DFT results

- Al$_{7}$Cu$_{2}$Co (P4/mnc), isolated Si solute atom: DFT (r2SCAN) (remark: it replaces Al; with a chemical potential of -0.07 eV for the replaced atom) impurity solution energy relative to its pure element 0.45 eV
- TaAs (I4$_{1}$md), isolated Mn solute atom: DFT (r2SCAN) (remark: it replaces Ta; with a chemical potential of -0.93 eV for the replaced atom) impurity solution energy relative to its pure element 0.67 eV
- La4Rh3 (I-43d), dilute Al solute: DFT (r2SCAN) (remark: it replaces La; with a chemical potential of -0.28 eV for the replaced atom) impurity solution energy relative to its pure element -0.08 eV
- rutile IrO$_{2}$, isolated Ga solute atom: DFT (r2SCAN) (remark: it replaces Ir; with a chemical potential of -0.65 eV for the replaced atom) impurity solution energy relative to its pure element -3.29 eV
- Sn$_{2}$Mn$_{3}$ (Pnma), isolated Cu solute atom: DFT (r2SCAN) (remark: it replaces Mn; with a chemical potential of -0.1 eV for the replaced atom) impurity solution energy relative to its pure element 0.03 eV
- MoB-type WB, dilute O atom occupying a B lattice site: DFT (r2SCAN) (remark: with a chemical potential of -0.72 eV for the replaced atom) impurity solution energy relative to its pure element 0.29 eV
- Ir$_{2}$Bi$_{2}$O$_{7}$ pyrochlore, isolated Al solute atom: DFT (r2SCAN) (remark: it replaces Bi; with a chemical potential of -1.61 eV for the replaced atom) impurity solution energy relative to its pure element -6.38 eV
- hcp Hf (P6$_{3}$/mmc), isolated Ag solute atom: DFT (r2SCAN) (remark: it replaces Hf) impurity solution energy relative to its pure element 0.48 eV, ΔH$_{soln}$ (at solute saturation) 0.80 eV, change in volume on solute incorporation -5.9 Å³ per solute atom